Simulation summary

formula	space group	theory	result
Al3OsGd3Ge2	P-62m	DFT (r2SCAN)	product of resistivity and electron mean free path along the least favourable axis 47.9 ×10⁻¹⁶ Ω m²; transport spin polarisation 26 %
MnTi5Sb2	I4/mcm	DFT (r2SCAN)	product of resistivity and electron mean free path along the least favourable axis 31.3 ×10⁻¹⁶ Ω m²; transport spin polarisation -42 %
Bi4GaPd15	P4/mmm	DFT (r2SCAN)	product of resistivity and electron mean free path along the least favourable axis 33.2 ×10⁻¹⁶ Ω m²
In3Ni2Ba2	C2/m	DFT (r2SCAN)	product of resistivity and electron mean free path along the least favourable axis 30.1 ×10⁻¹⁶ Ω m²